Calculated properties

formula & space group & functional & result \\
\hline
BaMn2(P2O7)2 & P-1 & r2SCAN+U & B$_{0}$ 61 GPa \\
SrMg$_{5}$Pd$_{2}$ & Immm, #71 & DFT-r2SCAN & main component V$_{zz}$ of the EFG tensor at Sr 5.99 ×10²¹ V/m²; Sr quadrupolar asymmetry parameter η$_{Q}$ 0.09; unsigned quadrupole coupling constant (QCC) of Sr 44.1 MHz; highest-frequency Sr NQR line 7.35 MHz; main component V$_{zz}$ of the EFG tensor at Pd -1.81 ×10²¹ V/m²; Pd quadrupolar asymmetry parameter η$_{Q}$ 0.27 \\